Calculated properties

crystal	space group	system	theory	remark	result
MnTiVSe2S2	Cm	(001) surface, ending in Se over TiS, from the bulk band edges	hybrid DFT (HSE06)	-	electron affinity χ 4.29 eV
Na₂TeO₃ (sodium tellurite)	P2₁/c, no. 14	(001)-oriented surface, terminated by O (out of NaO₂) over Te (out of TeO), O (out of TeO), NaO (out of NaO₂), Na, Na, NaO₂, TeO, TeO, NaO₂ and Na	DFT (r2SCAN)	-	E_surf 0.30 J/m²
BaCu2O2	I41/amd	-	DFT (r2SCAN)	-	energy above hull (E_hull) 0.0 meV atom⁻¹; atomization energy per atom 4.60 eV/atom; D_calc 5.98 g cm⁻³
Cu₂InAlS₄	I-4, no. 82	Mg atom occupying a Cu lattice site, Wyckoff position 2c at (0, 0.5, 0.25), growth conditions giving the defect its lowest formation energy	r²SCAN with HSE06 band edges	-	E_form (EF at midgap) 0.35 eV
CaMgSi₂O₆ (calcium magnesium metasilicate)	C2/c, no. 15	-	r²SCAN with HSE06 band edges	only lower bounds	p-type Fermi-level pinning energy relative to the valence band maximum 1.55 eV; n-type doping limit below the CBM 0.95 eV
Zn₅SeS₄	I-4m2, no. 119	F atom occupying a Se lattice site	DD-RSH-CAM	-	(−/+) thermodynamic transition level above the valence band edge 2.70 eV; (−/+) thermodynamic transition level below the conduction band edge 1.01 eV
Bi₃AsS₆	Cmc2₁, no. 36	(110)-oriented surface, terminated by S over Bi, from the bulk band edges	r²SCAN+rVV10	-	ionization potential 5.68 eV
Zr₂Fe₃Si	P6₃/mmc, no. 194	Sr as a dilute alloying solute	DFT (r2SCAN)	it replaces Zr; with a chemical potential of -0.58 eV for the replaced atom	heat of solution ΔH_sol from the pure element 3.09 eV
MgZnSeS	R3m	Cr on Mg's site	hybrid DFT (HSE06)	-	(0/+) thermodynamic transition level above the valence band edge 0.57 eV; (0/+) thermodynamic transition level below the conduction band edge 2.46 eV; (−/0) thermodynamic transition level above the valence band edge 2.42 eV; (−/0) thermodynamic transition level below the conduction band edge 0.60 eV
ordered inverse spinel zinc orthotitanate	-	vacancy-mediated Zn self-diffusion, ion charge: 2, path: the easiest that leads in all three directions	r²SCAN on a learned potential's paths	-	3D migration barrier 1.72 eV
HfZrO4	P21/c	(100) surface, ending in O over Zr, from the bulk band edges	DFT (r2SCAN)	-	ionization potential 6.84 eV
SiC (silicon carbide)	-	vacancy-assisted diffusion of substitutional Bi on Si sites, 4H, q = +1, unpaired electrons: 2	hybrid DFT (HSE06)	this method missed its lab check	Em in the (0 0 1) plane 6.98 eV